formula & system & functional & remark & average first-shell distance around sulfur [Å] & S offset from the regular lattice position [Å] & average distance from the original host atom to its nearest neighbors before substitution [Å] \\
\hline
S-doped AlAs (F-43m, 3.4×10²⁰ cm⁻³, 1.56% of As sites substituted) & periodic array of neutral dopants, at the undoped r2SCAN lattice, site symmetry -43m & DFT (r2SCAN) & not checked against measurements & 2.476 & 0.00 & 2.459 \\